Computed values

Q: What does r2SCAN meta-GGA give for Ta2RhAu (P4mm)?
A: The unscreened plasma energy of the conduction electrons is 4.23 eV, the lowest principal unscreened plasma frequency is 2.62 eV, the energy of the lowest plasmon mode is 14.73 eV, the αs (opaque sample) is 44 %, the visible light transmission (VLT) through a 10 nm film is 17 % and the spectral extent of optical hyperbolicity is 0.00 eV.

Task: estimate the HSE06 hybrid DFT result for Ba2 Be1 O3 (Cmce, No. 64).
Answer: calculated direct gap Eg^dir 4.34 eV and calculated band gap including spin-orbit coupling 4.31 eV

Task: estimate the r2SCAN+rVV10 result for Bi1 Sb3 Te6 (P21/m, No. 11).
Answer: stiffness matrix element C44 3.6 GPa, stiffness matrix element C55 11.0 GPa, stiffness matrix element C66 20.0 GPa, stiffness matrix element C15 4.0 GPa, stiffness matrix element C25 4.3 GPa and stiffness matrix element C35 -4.3 GPa

Task: estimate the HSE06 hybrid DFT result for Ag1 F8 Mn1 Na2 (Cmmm, No. 65).
Answer: calculated direct gap Eg^dir 3.04 eV

Task: estimate the HSE06 hybrid DFT result for Ho1 Na2 O8 P1 W1 (Ibca, No. 73) (remark: 4f levels left out).
Answer: calculated direct gap Eg^dir 6.47 eV, calculated band gap including spin-orbit coupling 6.42 eV and calculated spin-orbit-corrected direct band-gap energy 6.42 eV

Task: estimate the r2SCAN meta-GGA result for ordered MgHf0.5Zr1.5N3 (C2/m, No. 12).
Answer: ρλ along the worst axis 16.0 ×10⁻¹⁶ Ω m²

Task: estimate the r2SCAN+rVV10 result for C12H10ClN3O4 (P-1).
Answer: a-axis hole effective mass 2.1 m_e and mh* at 14° from [01−1] 25 m_e

Q: What does r2SCAN+rVV10 give for F2 N2 Pd1 (C2/m, No. 12)?
A: The valence-band separation Ev1 − Ev2 is 0.34 eV.

Q: What does HSE06 hybrid DFT give for I8 Na6 V1 (Fm-3m, No. 225)?
A: The calculated direct gap Eg^dir is 4.03 eV and the calculated band gap including spin-orbit coupling is 4.00 eV.

Task: estimate the r2SCAN+U shifted to the HSE06 gap result for Cs1 F6 Hg1 Ni1 (Imma, No. 74).
Answer: index of refraction along a at a wavelength of 589 nm 1.72, refractive index at 589 nm for light polarized along b 1.61 and refractive index at 589 nm for light polarized along c 1.70

Task: estimate the HSE06 hybrid DFT result for F9 O3 V4 (P1, No. 1).
Answer: highest V on-site moment magnitude within atom-centered spheres 1.49 μB and highest O on-site moment magnitude within atom-centered spheres 0.15 μB

Task: estimate the r2SCAN+rVV10 result for As1 La4 Pt1 Te2 (P2/m, No. 10).
Answer: mean imaginary part of the interband dielectric function from 800 to 2500 nm 11